formula	symmetry	case	functional	net spin moment [μB/atom]
LuNiSb	F-43m	on the lattice of ScNiSb	PBEsol	0.00
Rb2CrCl2Br2	I4/mmm	-	PBEsol	0.57
SiMnSe4	C2/m	using the TiMnSe4 cell parameters	HSE06	0.50
Fe3CuPtNi7	Pmmm	-	HSE06	1.37